Simulation summary

compound & space group & system & functional & remark & γ$_{surf}$ [J m⁻²] \\
\hline
monoclinic Ni$_2$GeSi & No. 11 & (011) slab, no spin & r2SCAN & - & 1.47 \\
D8m Mo$_5$Si$_3$ & - & (100) slab & PBEsol & - & 2.71 \\
monoclinic InSb$_{15}$Br$_{48}$ & No. 8 & (20$\bar{1}$) slab & r2SCAN+rVV10 & may be polar & 0.19 \\
orthorhombic Sm$_2$Cd$_3$Sn$_3$ & No. 47 & (112) slab & r2SCAN+rVV10 & - & 0.94 \\
cubic YPd$_3$S$_4$ & No. 223 & (110) slab & r2SCAN+rVV10 & - & 1.09 \\
orthorhombic BeB$_2$C$_2$ & No. 59 & (010) slab & r2SCAN & - & 1.02 \\
tetragonal La$_2$Mn$_3$ZnGe$_4$ & No. 132 & (100) slab & r2SCAN & - & 1.27 \\
FeSi-type CrSi & - & (111) slab & r2SCAN & - & 2.09 \\
orthorhombic Y$_3$Ge$_7$ & No. 65 & (151) slab & r2SCAN & - & 0.70 \\
trigonal La$_2$GdO$_3$ & No. 164 & (10$\bar{1}$2) slab & r2SCAN & - & 0.88 \\
rhombohedral CoThCl & No. 166 & (0001) slab & r2SCAN+rVV10 & - & 0.12 \\
orthorhombic Y$_2$Pd$_5$Ga$_5$ & No. 47 & (011) slab & r2SCAN & - & 1.27 \\
trigonal Ca$_2$Au$_6$Sb & No. 164 & (0001) slab, another cut & r2SCAN & - & 0.71 \\
tetragonal MgZr$_2$Ga$_2$ & No. 127 & (221) slab & r2SCAN & - & 1.84 \\
BaAg2MnV2O8 & P-3 & (11-24) surface & r2SCAN+U & - & 0.66 \\
triclinic Sr$_4$Hf$_3$TiO$_{12}$ & No. 2 & (1$\bar{1}$2) slab & r2SCAN & - & 1.32 \\
cubic Ca$_4$Al$_6$O$_{12}$S & No. 217 & (411) slab & r2SCAN & may be polar & 1.57 \\
trigonal Ti$_9$C$_2$N$_4$ & No. 165 & (11$\bar{2}$2) slab & r2SCAN & - & 2.46 \\
tetragonal In$_2$AsTe & No. 123 & (101) slab & r2SCAN & perhaps lowered by a distortion & 0.31 \\
orthorhombic Cs$_2$HfSe$_3$ & No. 63 & (110) slab & r2SCAN+rVV10 & - & 0.33 \\
trigonal Ta$_2$N & No. 162 & (0001) slab & r2SCAN & - & 2.82 \\
rhombohedral Ti$_2$NbMo$_2$ & No. 166 & (02$\bar{2}$1) slab & r2SCAN & - & 2.66 \\
rhombohedral Tm$_4$N$_3$Se & No. 166 & (01$\bar{1}$5) slab & r2SCAN & - & 1.23 \\
orthorhombic HfMoNi$_6$ & No. 25 & (010) slab, no spin & r2SCAN & - & 2.35 \\
tetragonal Tb$_2$Ni$_2$Sn & No. 127 & (110) slab, no spin & r2SCAN & - & 1.33 \\
RbPaO3 & Pm-3m & (310) surface & r2SCAN & - & 1.03 \\
trigonal BaBAsO$_5$ & No. 152 & (21$\bar{3}$0) slab & r2SCAN & - & 0.63 \\
tetragonal Ga$_2$TeSe$_2$ & No. 109 & (110) slab & r2SCAN & may be polar & 0.58 \\
orthorhombic Lu$_7$Bi$_8$ScO$_{32}$ & No. 23 & (101) slab & r2SCAN & may be polar & 1.14 \\
orthorhombic Bi$_3$GeSe$_6$ & No. 36 & (111) slab & r2SCAN+rVV10 & - & 0.34 \\
orthorhombic TcCd$_{11}$As$_{24}$ & No. 21 & (001) slab & r2SCAN+rVV10 & - & 0.69 \\
hexagonal MgFe$_6$Ge$_6$ & No. 191 & (20$\bar{2}$1) slab & r2SCAN & - & 1.37 \\